TiN (100), bare, tricarbonyl(trimethylenemethane)ruthenium adsorbed on a full inhibitor layer of N,N-dimethylaniline (bound by PhNMe2 → C8H10N* + ½ H2; 2.2 per nm²), slab cell with a surface area of 1.78 nm²; transition-state theory on r²SCAN+rVV10 (remark: not checked against measurements; its electronic state is in doubt; with estimated vibrations); Arrhenius activation energy Ea,des for desorption of the intact molecule, T = 250 °C 0.48 eV; base-10 logarithm of the Arrhenius A factor for non-dissociative desorption in s⁻¹ at 250 °C 17.6; log10 k_des (k_des in s⁻¹) for desorption of the intact molecule at 150 °C 11.8; log10 k_des (k_des in s⁻¹) for desorption of the intact molecule at 250 °C 12.9